BaSn2Bi (Cm) by r2SCAN => current spin polarisation (positive for majority spin) 0.00 %, minimum plasma energy ħω_p over all directions 2.27 eV, highest Drude plasma frequency along any direction 3.46 eV, resistivity–mean free path product 32.8 10⁻¹⁶ Ω m², minimum ρλ over the transport axes 24.1 10⁻¹⁶ Ω m², resistivity–mean free path product along the least favorable axis 45.8 10⁻¹⁶ Ω m²
K3BaNb4O12 (Im-3m) by r2SCAN => current spin polarisation (positive for majority spin) 0.00 %, minimum plasma energy ħω_p over all directions 2.87 eV, highest Drude plasma frequency along any direction 2.87 eV, resistivity–mean free path product 31.2 10⁻¹⁶ Ω m², minimum ρλ over the transport axes 31.2 10⁻¹⁶ Ω m², resistivity–mean free path product along the least favorable axis 31.2 10⁻¹⁶ Ω m²
Ti3Pd2 (P4/mmm) by r2SCAN => current spin polarisation (positive for majority spin) 10 %, minimum plasma energy ħω_p over all directions 2.74 eV, highest Drude plasma frequency along any direction 3.72 eV, resistivity–mean free path product 13.7 10⁻¹⁶ Ω m², minimum ρλ over the transport axes 11.6 10⁻¹⁶ Ω m², resistivity–mean free path product along the least favorable axis 21.4 10⁻¹⁶ Ω m²
Lu2InC (P63/mmc) by r2SCAN => current spin polarisation (positive for majority spin) 0.00 %, minimum plasma energy ħω_p over all directions 0.56 eV, highest Drude plasma frequency along any direction 4.52 eV, resistivity–mean free path product 28.3 10⁻¹⁶ Ω m², minimum ρλ over the transport axes 19.3 10⁻¹⁶ Ω m², resistivity–mean free path product along the least favorable axis 389.9 10⁻¹⁶ Ω m²
Ti2W2C3 (C2/m) by r2SCAN => current spin polarisation (positive for majority spin) 0.00 %, minimum plasma energy ħω_p over all directions 3.31 eV, highest Drude plasma frequency along any direction 4.53 eV, resistivity–mean free path product 14.8 10⁻¹⁶ Ω m², minimum ρλ over the transport axes 12.5 10⁻¹⁶ Ω m², resistivity–mean free path product along the least favorable axis 21.2 10⁻¹⁶ Ω m²
ZrIr (Pm-3m) by r2SCAN => current spin polarisation (positive for majority spin) 0.00 %, minimum plasma energy ħω_p over all directions 7.50 eV, highest Drude plasma frequency along any direction 7.50 eV, resistivity–mean free path product 6.0 10⁻¹⁶ Ω m², minimum ρλ over the transport axes 6.0 10⁻¹⁶ Ω m², resistivity–mean free path product along the least favorable axis 6.0 10⁻¹⁶ Ω m²